rev-vdW-DF2 run on beta-H2NiO2, N(O), under +0.75% of biaxial strain in the (0001) plane, 8.33% N finished: unit-cell edge length a = 3.166 Å, lattice parameter c = 4.441 Å, average distance from the dopant atom to the nearest neighboring atom = 1.033 Å, change in average atomic volume = 0.547 %
SevenNet-l3i5 (machine-learned potential) run on γ-Ca3P2O8 finished: heat of formation = -2.87 eV per atom; vs experiment: Ca3P2O8 (phase not stated): formation enthalpy = -4120.8 kJ/mol, or -3.2853 eV/atom (single crystal, 298 K)
PBEsol run on ordered Ge0.5Si0.5O2 (C2, no. 5), (0 0 1) surface plane, 12.7 Å film finished: conduction band minimum below the vacuum level = 5.09 eV
PBEsol run on Cd5S2SeTe2 (R3m) (remark: without LO-TO splitting) finished: ω_max(Γ) = 279 cm⁻¹